Compound, System, Functional, Remark, Result
t-phase (P42/nmc) Hf0.5Zr0.5O2 with La and Ga dopants on 6.25% and 6.25% of the cation sites and compensating vacancies on 3.12% of the O sublattice, "fully relaxed Hf14Zr14La2Ga2O62 supercell, one special quasi-random structure", r2SCAN+rVV10, "the tetragonal cell is distorted, and is tetragonal only on average; the cell is held, and may deform if free", average Born effective charge of La 4.26 e; average Born effective charge of Hf 5.23 e; average Born effective charge of Zr 5.30 e; average Born effective charge of Ga 3.26 e; average Born effective charge of O -2.62 e
polar orthorhombic (Pca21) HfO2 with La on 18.8% of the cation sites and compensating vacancies on 4.69% of the O sites, "stress-free, one quasi-random Hf26La6O61 cell", r2SCAN+rVV10, the polar phase is strongly distorted, average Born effective charge of La 4.23 e; average Born effective charge of Hf 5.13 e; average Born effective charge of O -2.60 e
"HfO2 in the tetragonal P42/nmc structure with La replacing 6.25% of the cations, charge-balanced by vacancies on 1.56% of the O sites", "+2% biaxial strain relative to the polar phase's (111) plane, lowest-energy orientation for this phase, one Hf30La2O63 SQS cell", r2SCAN+rVV10, "the tetragonal cell is distorted, and is tetragonal only on average", average Born effective charge of La 4.21 e; average Born effective charge of Hf 5.17 e; average Born effective charge of O -2.60 e
t-phase ZrO2 (space group P42/nmc) with 6.25 cation% La and 6.25 cation% Ta, "0% biaxial strain relative to the polar phase's (001) plane, lowest-energy orientation for this phase, one Zr28La2Ta2O64 SQS cell", r2SCAN+rVV10, -, average Born effective charge of La 4.28 e; average Born effective charge of Zr 5.44 e; average Born effective charge of Ta 6.19 e; average Born effective charge of O -2.71 e
polar orthorhombic (Pca21) HfO2 with La on 12.5% of the cation sites and compensating vacancies on 3.12% of the O sites, "fully relaxed Hf28La4O62 supercell, one special quasi-random structure", r2SCAN+rVV10, -, average Born effective charge of La 4.24 e; average Born effective charge of Hf 5.16 e; average Born effective charge of O -2.60 e
"P21/c-phase ZrO2 with 3.12% of cation sites La, 3.12% of cation sites Y and 1.56% of O sites vacant to compensate charge", "fully relaxed Zr30LaYO63 supercell, one special quasi-random structure", r2SCAN+rVV10, -, average Born effective charge of La 4.36 e; average Born effective charge of Zr 5.27 e; average Born effective charge of Y 3.97 e; average Born effective charge of O -2.64 e
polar orthorhombic (Pca21) Hf0.5Zr0.5O2 with La on 12.5% of the cation sites and compensating vacancies on 3.12% of the O sites, "(111) film, ε_xx = ε_yy = +2%, single SQS cell (Hf14Zr14La4O62)", r2SCAN+rVV10, the polar phase is strongly distorted, average Born effective charge of La 4.24 e; average Born effective charge of Hf 5.24 e; average Born effective charge of Zr 5.24 e; average Born effective charge of O -2.64 e
"La/Nb co-substituted HfO2 (monoclinic, P21/c) with cation fractions of 6.25% and 6.25%, respectively", "0% biaxial strain relative to the polar phase's (001) plane, lowest-energy orientation for this phase, one Hf28La2Nb2O64 SQS cell", r2SCAN+rVV10, -, average Born effective charge of La 4.33 e; average Born effective charge of Hf 5.18 e; average Born effective charge of Nb 6.19 e; average Born effective charge of O -2.59 e
polar orthorhombic (Pca21) HfO2 with La on 6.25% of the cation sites and Ta on 6.25% of the cation sites, "(001) film at +2% biaxial strain, one quasi-random Hf28La2Ta2O64 cell", r2SCAN+rVV10, -, average Born effective charge of La 4.30 e; average Born effective charge of Hf 5.22 e; average Born effective charge of Ta 6.16 e; average Born effective charge of O -2.61 e
"La-doped ferroelectric orthorhombic ZrO2 (Pca2_1, 12.5% of cation sites) with charge-compensating vacancies on 3.12% of the O sites and the dopants successively filling adjacent cation planes perpendicular to the a axis", "no applied stress or strain, modeled with a Zr28La4O62 cell", r2SCAN+rVV10, a more distorted form of the stress-free polar phase is lower, average Born effective charge of La 4.24 e; average Born effective charge of Zr 5.34 e; average Born effective charge of O -2.68 e
"ZrO2:(La,Nb) in the polar Pca2₁ phase, on 6.25% and 6.25% of cation sites respectively", "(001) film, ε_xx = ε_yy = 0%, single SQS cell (Zr28La2Nb2O64)", r2SCAN+rVV10, -, average Born effective charge of La 4.36 e; average Born effective charge of Zr 5.40 e; average Born effective charge of Nb 6.27 e; average Born effective charge of O -2.70 e
t-phase HfO2 (space group P42/nmc) with 12.5 cation% La and 6.25 cation% W, "fully relaxed Hf26La4W2O64 supercell, one special quasi-random structure", r2SCAN+rVV10, "the tetragonal cell is distorted, and is tetragonal only on average", average Born effective charge of La 4.28 e; average Born effective charge of Hf 5.25 e; average Born effective charge of W 6.59 e; average Born effective charge of O -2.61 e